Calculated properties

r2SCAN with HSE06 band edges predicts that a Ti dopant on a Ta site (TiTa) in anosovite-type Ta3N5 (Wyckoff 4c, CN = 6 (N), d_avg = 2.08 Å) (remark: less sure for a partly filled d or f shell; this method missed its lab check) has a trap level Et − Ev (3+/−) of 0.85 eV and a trap depth Ec − Et (3+/−) of 1.42 eV.
dielectric-dependent range-separated hybrid r2SCAN predicts that free-standing 2H-WSe2 ML with Ta at one W site and an H atom adsorbed beside it (remark: the same atoms are lower as another defect; such values missed their lab check) has an acceptor ionization energy (0/−) of 2.23 eV, a trap depth Ec − Et (0/−) of 0.35 eV, an ε(0/-1) − E_vac of -3.54 eV, a trap level Et − Ev (−/2−) of 2.77 eV, a trap depth Ec − Et (−/2−) of -0.19 eV and an ε(-1/-2) − E_vac of -3.00 eV.
HSE06 on r2SCAN geometries gives an added In atom in a-Si3N4 (mean over the most stable site of each cell) (remark: not checked against measurements; a learned potential made the glass; the guest binds to a flaw of the glass in some cells) a trap level Et − Ev (3+/+) of 1.05 eV.
DD-r2SCAN gives the H interstitial neighboring a Zn-on-Ga antisite defect (H_{i}–Zn_{Ga}) in InGaZnO4 (No. 10) (cation-ordered cell, M = 1 μB at charge +1, M = 0 μB at charge 0) a trap level Et − Ev (+/0) of 0.76 eV and a donor ionization energy (+/0) of 3.32 eV.
r2SCAN+rVV10 on r2SCAN geometries predicts that an added Al atom in a-LaAlO3 (mean over the most stable site of each cell) (remark: not checked against measurements; a learned potential made the glass; a charge between them is left out, as it didn't stay on the guest) has a trap level Et − Ev (3+/+) of 3.47 eV.
HISS gives a Cd dopant on a Si site (CdSi) in 4H-SiC (No. 186) (Si_h site, net magnetic moment 2 μB when the charge is 0 and 1 μB when it is -1) (remark: this method missed its lab check) an acceptor ionization energy (0/−) of 1.14 eV and a trap depth Ec − Et (0/−) of 2.54 eV.
HSE06 hybrid DFT gives the C interstitial (C_{i}) in zinc-blende CdS (No. 216) (remark: a lower state may be missing; a charge may not be stable; this method missed its lab check) a trap level Et − Ev (4+/3+) of 0.29 eV and a trap depth Ec − Et (4+/3+) of 1.81 eV.
r2SCAN meta-GGA gives a-SiO2 (1 OH : 6 Si) with a single Ru interstitial (mean over the most stable site of each cell) (remark: not checked against measurements; the glass is a bond-switching model) a trap level Et − Ev (2+/+) of 1.61 eV, a trap level Et − Ev (+/0) of 3.25 eV and an acceptor ionization energy (0/−) of 4.63 eV.
HSE06 hybrid DFT gives a substitutional nitrogen impurity (N_O) in amorphous In-Ga-Zn-O of composition In:Ga:Zn = 3:1:1 (on a host O site, original nearest neighbours Ga (1.85 Å), Ga (1.95 Å) and In (2.16 Å)) (remark: a learned potential made the glass; not checked against measurements, and a related check on crystals missed; one site in one model) a trap level Et − Ev (+/−) of 2.14 eV.
HSE06 + a hydrogenic model with r2SCAN's band mass predicts that a Be dopant on a Ga site (BeGa) in zinc-blende GaAs (remark: spin-orbit coupling matters here, and is left out; not checked against measurements) has an acceptor ionization energy (0/−) of 0.03 eV and a trap depth Ec − Et (0/−) of 1.33 eV. In experiments on GaAs (F-43m), the defect level above the valence band is 0.028 eV (for Be, shallow acceptor).
DD-r2SCAN predicts that a Mn dopant on a Hf site (MnHf) in monoclinic HfO2 (No. 14) (lowest-energy structure taken separately for each charge) (remark: not checked against measurements) has a trap level Et − Ev (−/2−) of 3.21 eV, a d(ET − EV)/dp, -1/-2 level of 33 meV/GPa and a pressure coefficient of the (-1/-2) transition level relative to the conduction band, as depth below the CBM of -25 meV/GPa.
HSEsol gives Re on Ga's site in wurtzite GaN (P63mc) (in its lowest form at each charge) (remark: not checked against measurements) a trap level Et − Ev (+/0) of 2.83 eV, a d(ET − EV)/dp, +1/0 level of -1 meV/GPa and a pressure coefficient of the (+1/0) transition level relative to the conduction band, as depth below the CBM of 37 meV/GPa.
DD-RSH-CAM + a hydrogenic model with r2SCAN's band mass gives the Zn interstitial (Zn_{i}) in zinc-blende InAs (remark: a lower state may be missing; spin-orbit coupling matters here, and is left out; this method missed its lab check) a trap level Et − Ev (2+/+) of 0.52 eV, a trap depth Ec − Et (2+/+) of 0.01 eV, a trap level Et − Ev (+/0) of 0.53 eV and a donor ionization energy (+/0) of 0.00 eV.
r2SCAN with HSE06 band edges gives Sb on Be's site in wurtzite BeO (P63mc) (remark: an unsure finite-size correction; the host's gap may be too narrow) a trap level Et − Ev (3+/2+) of 2.83 eV, a trap depth Ec − Et (3+/2+) of 6.73 eV, a trap level Et − Ev (2+/+) of 3.16 eV, a trap depth Ec − Et (2+/+) of 6.40 eV, a trap level Et − Ev (2−/3−) of 7.91 eV and a trap depth Ec − Et (2−/3−) of 1.66 eV.
rev-vdW-DF2 gives isolated cesium adatom on an unsupported 2H-WS2 monolayer (remark: a shallow level, mostly set by the cell's size; depends on the cell's size; such values missed their lab check) a trap level Et − Ev (+/0) of 1.51 eV, a donor ionization energy (+/0) of 0.36 eV and an ε(+1/0) − E_vac of -4.42 eV.
DD-RSH-CAM gives a C dopant on a Pb site (CPb) in Pb2ZrTiO6 (No. 160) (at the 3a Wyckoff position with 9 O nearest neighbours, average distance 2.77 Å) a trap level Et − Ev (2+/−) of 3.25 eV and a trap depth Ec − Et (2+/−) of 1.13 eV.
r2SCAN with HSE06 band edges predicts that a Si dopant on an O site (SiO) in tetragonal BaTiO3 (1b site, CN = 2 (Ti), d_avg = 2.05 Å) (remark: the perfect host is probably unstable at 0 K; the host's gap is unsure) has a trap level Et − Ev (4+/2+) of 2.84 eV and a trap depth Ec − Et (4+/2+) of 0.47 eV.
DD-r2SCAN gives the O self-interstitial (O_{i}) in alpha-Al2O3 (net magnetization 1 μB (q = -1), 0 μB (q = -2)) (remark: one charge is never the lowest (negative U)) a trap level Et − Ev (−/2−) of 4.85 eV and a trap depth Ec − Et (−/2−) of 5.30 eV.
HSE06 hybrid DFT gives free-standing single layer of 1T-HfS2 with one Hf atom missing (remark: the same atoms are lower as another defect; one charge is never the lowest in HSE06 (negative U); such values missed their lab check) a trap level Et − Ev (2+/+) of 0.57 eV, a trap depth Ec − Et (2+/+) of 1.61 eV and an ε(+2/+1) − E_vac of -6.49 eV.
DD-RSH-CAM gives a Mg dopant on a Ti site (MgTi) in tetragonal perovskite PbTiO3 (remark: may be too deep) an acceptor ionization energy (0/−) of 0.38 eV, a trap depth Ec − Et (0/−) of 3.50 eV, a trap level Et − Ev (−/2−) of 0.64 eV and a trap depth Ec − Et (−/2−) of 3.24 eV.
DD-RSH-CAM gives Ru on Li's site in ferroelectric LiNbO3 (R3c) (remark: less sure for a partly filled d or f shell; an unsure finite-size correction; the carriers may be the host's own; a charge may not be stable) a trap level Et − Ev (7+/6+) of 0.64 eV and a trap depth Ec − Et (7+/6+) of 5.66 eV.
PBEsol on r2SCAN geometries predicts that an added Fe atom in a-SiO2 (mean over the most stable site of each cell) (remark: not checked against measurements; a learned potential made the glass) has a trap level Et − Ev (2+/+) of 2.15 eV, a trap level Et − Ev (+/0) of 3.13 eV and an acceptor ionization energy (0/−) of 4.56 eV.
r2SCAN+rVV10 gives titanium atom replacing molybdenum next to a missing sulfur atom in a free-standing 2H-MoS2 monolayer (remark: such values missed their lab check) a trap level Et − Ev (−/2−) of 1.84 eV, a trap depth Ec − Et (−/2−) of -0.07 eV and an ε(-1/-2) − E_vac of -4.32 eV.
HSE06 hybrid DFT predicts that a Zr dopant on an Al site (ZrAl) in ordered Ga0.125Al0.875N (No. 8) (alloy with ordered site occupancy, 4b crystallographic site with 4 adjacent nitrogen atoms, 1.89 Å away on average) (remark: less sure for a partly filled d or f shell; a charge may not be stable; a lower state may be missing; the host's gap may be too narrow; this method missed its lab check) has a trap level Et − Ev (0/2−) of 5.18 eV and a trap depth Ec − Et (0/2−) of 0.05 eV.
r2SCAN+rVV10 gives an adatom of Hf on free-standing monolayer 1T-SnS2 (remark: depends on the cell's size; the carrier is lower when delocalised; the same atoms are lower as another defect; such values missed their lab check) an acceptor ionization energy (0/−) of 2.24 eV, a trap depth Ec − Et (0/−) of -0.28 eV and an ε(0/-1) − E_vac of -4.88 eV.
DD-RSH-CAM gives Ta on Si's site in alpha-Si3N4 (P31c) (on the 6c site with 4 N neighbours at a mean 1.74 Å) (remark: spin-orbit coupling matters here, and is left out; less sure for a partly filled d or f shell; this method missed its lab check) a trap level Et − Ev (+/0) of 4.02 eV, a donor ionization energy (+/0) of 3.23 eV, an acceptor ionization energy (0/−) of 5.09 eV, a trap depth Ec − Et (0/−) of 2.16 eV, a trap level Et − Ev (−/3−) of 6.14 eV and a trap depth Ec − Et (−/3−) of 1.11 eV.
r2SCAN+rVV10 gives a single O atom adsorbed on free-standing puckered GeS monolayer (remark: the same atoms are lower as another defect; one charge is never the lowest in HSE06 (negative U); such values missed their lab check) an acceptor ionization energy (0/−) of 1.97 eV, a trap depth Ec − Et (0/−) of 0.01 eV and an ε(0/-1) − E_vac of -3.36 eV.
HSE06 hybrid DFT predicts that a Pt dopant on an Al site (PtAl) in wurtzite AlN (lowest-energy structure taken separately for each charge) (remark: not checked against measurements) has an acceptor ionization energy (0/−) of 2.84 eV, a d(ET − EV)/dp, 0/-1 level of 7 meV/GPa and a pressure coefficient of the (0/-1) transition level relative to the conduction band, as depth below the CBM of 36 meV/GPa.
r2SCAN+rVV10 gives a single O-for-Cl substitution in a free-standing monolayer of beta-ZrNCl (remark: a carrier spreads over the cell; one charge is never the lowest in HSE06 (negative U); such values missed their lab check) a trap level Et − Ev (+/0) of 0.32 eV, a donor ionization energy (+/0) of 1.88 eV, an ε(+1/0) − E_vac of -6.63 eV, an acceptor ionization energy (0/−) of 0.30 eV, a trap depth Ec − Et (0/−) of 1.89 eV and an ε(0/-1) − E_vac of -6.64 eV.
DD-RSH-CAM predicts that the Au interstitial (Au_{i}) in cubic diamond (C) (remark: a lower state may be missing; not converged with the cell's size; spin-orbit coupling matters here, and is left out; less sure for a partly filled d or f shell; a charge may not be stable; the guest may have taken a host atom's site; this method missed its lab check) has a trap level Et − Ev (+/0) of 3.29 eV, a donor ionization energy (+/0) of 2.27 eV, an acceptor ionization energy (0/−) of 3.30 eV and a trap depth Ec − Et (0/−) of 2.25 eV.
DD-RSH-CAM predicts that Ge on Zr's site in HfZrO4 (P-1) (an ordered alloy) has a trap level Et − Ev (0/2−) of 4.56 eV and a trap depth Ec − Et (0/2−) of 1.95 eV.
HSE06 hybrid DFT gives a vacancy of In beside a vacancy of Se in free-standing monolayer InSe (remark: such values missed their lab check) a trap level Et − Ev (+/0) of 1.09 eV, a donor ionization energy (+/0) of 1.18 eV, an ε(+1/0) − E_vac of -5.34 eV, an acceptor ionization energy (0/−) of 1.23 eV, a trap depth Ec − Et (0/−) of 1.04 eV and an ε(0/-1) − E_vac of -5.20 eV.